Calculated properties

compound & space group & method & ΔEg (HSE06) at 1% in-plane tensile strain [meV] \\
\hline
ScKS2 & R-3m, #166 & HSE06, on r²SCAN+rVV10's cells & 77 \\
Hf5Tl2Se8Br6 & P-3, #147 & HSE06, on r²SCAN+rVV10's cells & 147 \\